Q: What does r2SCAN give for Cu5Al4 in I4/mmm?
A: The mean density of states in a window of roughly ±0.2 eV centred on E_F is 0.275 states/eV per atom.

Task: estimate the r2SCAN result for the (110) surface of YWC2 in Pnma (4.3 Å film).
Answer: mean density of states in a window of roughly ±0.2 eV centred on E_F 0.281 states/eV per atom

Task: estimate the r2SCAN result for the (100) surface of MgCuZn2Se4 in I-42m (8.4 Å film).
Answer: mean density of states in a window of roughly ±0.2 eV centred on E_F 0.216 states/eV per atom

Q: What does PBEsol give for the (110) surface plane of PdPtHfMg in F-43m, no. 216 (6.8 Å thin film)?
A: The mean density of states in a window of roughly ±0.2 eV centred on E_F is 0.623 states/eV per atom.

Q: What does HSE06 give for TaTi in P4/mmm, no. 123?
A: The mean density of states in a window of roughly ±0.2 eV centred on E_F is 1.407 states/eV per atom.

Q: What does PBEsol give for the (100) surface of NdNi2Sb2 in P4/nmm (4.4 Å film) (remark: doubtful)?
A: The mean density of states in a window of roughly ±0.2 eV centred on E_F is 1.351 states/eV per atom.

Q: What does r2SCAN give for the (110) surface plane of ZnYMgCa in F-43m, no. 216 (7.8 Å thin film)?
A: The mean density of states in a window of roughly ±0.2 eV centred on E_F is 1.036 states/eV per atom.

Task: estimate the rev-vdW-DF2 result for the (101) surface plane of PdRu4Ti5 in P4/mmm, no. 123 (9.0 Å thin film).
Answer: mean density of states in a window of roughly ±0.2 eV centred on E_F 0.875 states/eV per atom

Q: What does HSE06 give for the (110) surface plane of Ag3Au in Cmcm, no. 63 (9.9 Å thin film)?
A: The mean density of states in a window of roughly ±0.2 eV centred on E_F is 0.186 states/eV per atom.

Task: estimate the r2SCAN result for the (10-10) surface of Sc4Rh2NiGa in R-3m (3.9 Å film).
Answer: mean density of states in a window of roughly ±0.2 eV centred on E_F 0.744 states/eV per atom

Q: What does HSEsol give for a (010) film of CoPt3Ni3 (about 7 Å thick (on the ordered crystal's own axes))?
A: The mean density of states in a window of roughly ±0.2 eV centred on E_F is 0.335 states/eV per atom, the spin polarization P close to the Fermi level is -19.04 % and the largest on-site spin moment is 2.392 Bohr magnetons.

Task: estimate the HSE06 result for the (010) surface plane of NiCuMg2Ge2 in Ibam, no. 72 (18.5 Å thin film).
Answer: mean density of states in a window of roughly ±0.2 eV centred on E_F 0.378 states/eV per atom